DFT results

Crystal & System & Functional & d_min(Cl_molecule–W_surface) [Å] & d_min(Hf_molecule–W_surface) [Å] & Precursor Hf height above the top non-hydrogen atom of the undisturbed layer [Å] & q_Bader of the adsorbed molecule [e] \\
\hline
clean W(110) surface & trichloro(cyclopentadienyl)hafnium adsorbed on a full inhibitor layer of (dimethylamino)trimethylsilane (bound by SiMe3(NMe2) → SiC5H14N* + ½ H2; 2.0 per nm²), less one molecule per cell,, in-plane cell area 1.48 nm² & r2SCAN+rVV10 & 2.55 & 2.87 & -2.4 & -0.85 \\